Simulation summary

[DFT (PBEsol)] HfO2 (hafnia) (space group #29), polar orthorhombic structure, axes b < c < a, in tension along [100], other stresses relaxed (remark: not checked against measurements; the functionals may not fail in the same way): engineering tensile strain at the peak stress = 5.6 %
[RPBE] BeSe (beryllium selenide) (space group #216), in tension along [110], other stresses relaxed (remark: not checked against measurements): engineering tensile strain at the peak stress = 25 %